DFT results

We ran MACE-MPA-0 (machine-learned potential) on tetragonal Hf5Mg [P4/mmm, #123] and found that its compression modulus is 88 GPa. When tetragonal Fr2ZnH4 [I4/mmm, #139] is calculated with SOGGA, the compression modulus is 17 GPa. When A15 V3Au [Pm-3n, #223] is calculated with r2SCAN meta-GGA, the compression modulus is 209 GPa. When orthorhombic Cd4SSe2Te [Amm2, #38] is calculated with DFT (PBEsol), the compression modulus is 50 GPa. We ran DFT (PBEsol) on monoclinic AgMgInS3 [Cm, #8] and found that its compression modulus is 60 GPa. We ran MACE-MPA-0 (machine-learned potential) on monoclinic K3GaP2O8 [C2/m, #12] and found that its compression modulus is 66 GPa. We ran SevenNet-0+D3(BJ) (machine-learned potential) on orthorhombic rubidium tantalate [Cmmm, #65] and found that its compression modulus is 140 GPa. When triclinic KCdSbBr5Cl [P1, #1] is calculated with DFT (PBEsol), the compression modulus is 13 GPa. We ran SevenNet-l3i5 (machine-learned potential) on ScZrMn4 [F-43m] and found that its compression modulus is 172 GPa. We ran HSE06 hybrid DFT on tetragonal ScPt2Zn [P4/mmm, #123] and found that its compression modulus is 163 GPa. We ran MACE-MPA-0 (machine-learned potential) on rhombohedral Ca2LaTaO6 [R-3, #148] and found that its compression modulus is 124 GPa. We ran HSE06 hybrid DFT on orthorhombic MoW2H3 [Cmcm, #63] and found that its compression modulus is 315 GPa. We ran HSE06 hybrid DFT on BeMg4SSe4 [R3m] and found that its compression modulus is 55 GPa. When GaAlWO6 [P-31c] is calculated with MACE-MPA-0 (machine-learned potential), the compression modulus is 184 GPa. We ran DFT (PBEsol) on Sc4Ru3Ir [Im-3m] and found that its compression modulus is 164 GPa. We ran DFT (PBEsol) on orthorhombic SrPb4Se5 [Immm, #71] and found that its compression modulus is 52 GPa. We ran DFT-LDA on tetragonal silicon(IV) sulfide and found that its compression modulus is 31 GPa. When TaNb2Sb3 [I41md] is calculated with DFT (PBEsol), the compression modulus is 142 GPa. When hexagonal Sc2MoB6 [P6/mmm, #191] is calculated with PET-OMAD-S (machine-learned potential), the compression modulus is 212 GPa. We ran PET-OMat-S (machine-learned potential) on AgCdInSe3 [Cm] and found that its compression modulus is 44 GPa. When orthorhombic HfTi5In2 [Cmmm, #65] is calculated with PET-OMAD-S (machine-learned potential), the compression modulus is 106 GPa. When rhombohedral Na2TlBiBr6 [R3, #146] is calculated with DFT (PBEsol), the compression modulus is 16 GPa. We ran AM05 on monoclinic NaHTe [P21/m, #11] and found that its compression modulus is 14 GPa. We ran MACE-MPA-0 (machine-learned potential) on orthorhombic Ca2Zn3 [Immm, #71] and found that its compression modulus is 39 GPa.